HfFe5Sn2Ge2 [Cm], (100) plane strained biaxially by +3%, remaining dimensions unchanged | DFT-PBE | density of states within about 0.2 eV of the Fermi level: 0.789 states/eV per atom | spin polarisation near the Fermi level: -30.14 % | largest spin moment on one atom: 2.533 μB | energy relative to the unstrained cell: 22.25 meV/atom | mean in-plane stress, positive in tension: 6.421 GPa
Ga2Al2N3Sb [Pm] | DFT (LDA) | density of states within about 0.2 eV of the Fermi level: 0.161 states/eV per atom
IrCu3 [Pmm2] | WC | density of states within about 0.2 eV of the Fermi level: 0.676 states/eV per atom | mean Fermi velocity: 3.928 10⁵ m/s
Si5C [I-4m2], uniaxial strain ∥ [001]: -1% | revTPSS | density of states within about 0.2 eV of the Fermi level: 0.053 states/eV per atom
CuCo7 [P4/mmm] | DFT-r2SCAN | density of states within about 0.2 eV of the Fermi level: 0.689 states/eV per atom | spin polarisation near the Fermi level: -63.23 % | largest spin moment on one atom: 1.891 μB
copper [Fm-3m] | DFT-PBE | density of states within about 0.2 eV of the Fermi level: 0.296 states/eV per atom | mean Fermi velocity: 10.93 10⁵ m/s
PdCoSi4 [P4/mmm] | DFT (LDA) | density of states within about 0.2 eV of the Fermi level: 0.217 states/eV per atom
HfZrSe2Te2 [P-3m1], (0001) plane strained biaxially by +1.5% | rSCAN | density of states within about 0.2 eV of the Fermi level: 0.205 states/eV per atom
Fe3Rh [Fm-3m] | r2SCAN+rVV10 | density of states within about 0.2 eV of the Fermi level: 0.320 states/eV per atom | mean Fermi velocity: 5.719 10⁵ m/s | spin polarisation near the Fermi level: -36.74 % | largest spin moment on one atom: 3.018 μB
KCuWN2 [P-4m2] | LAK | density of states within about 0.2 eV of the Fermi level: 0.535 states/eV per atom
HfCr2N3 [I4/mmm] | WC | density of states within about 0.2 eV of the Fermi level: 0.427 states/eV per atom | spin polarisation near the Fermi level: 32.12 % | largest spin moment on one atom: 2.446 μB
TiCoNiSi6 [P3m1], uniaxial strain ∥ [1-100]: -1% | DFT-PBE (remark: doubtful: the average over energy may be far from the value at the Fermi level itself, and can even change the other way) | density of states within about 0.2 eV of the Fermi level: 0.248 states/eV per atom
face-centered cubic platinum | DFT-PBEsol | density of states within about 0.2 eV of the Fermi level: 1.884 states/eV per atom | mean Fermi velocity: 4.086 10⁵ m/s
Ti4CN3 [C2/m], +1.6% uniaxial strain along [100] | DFT-PBEsol | density of states within about 0.2 eV of the Fermi level: 0.354 states/eV per atom | energy relative to the unstrained cell: 3.433 meV/atom | uniaxial stress, positive in tension: 7.376 GPa
β-lithium aluminide [Fd-3m], (001) plane strained biaxially by -1.5% | revPBE | density of states within about 0.2 eV of the Fermi level: 0.180 states/eV per atom | mean Fermi velocity: 5.615 10⁵ m/s | energy relative to the unstrained cell: 1.651 meV/atom | mean in-plane stress, positive in tension: -1.210 GPa
Au3Ag3Sn2 [Pmm2] | DFT (LDA) | density of states within about 0.2 eV of the Fermi level: 0.308 states/eV per atom